We ran r2SCAN on Pd2Mg3La (C2/m, #12) and found that its field gradient Vzz (La) is 5.39 ×10²¹ V/m², its field gradient's asymmetry (La) is 0.60, its quadrupole coupling size (La) is 26.9 MHz and its highest NQR line (La) is 5.54 MHz.
When Cu5RhZr6 (Cmmm, #65) is calculated with r2SCAN, the field gradient Vzz (Rh) is -0.80 ×10²¹ V/m² and the field gradient's asymmetry (Rh) is 0.86.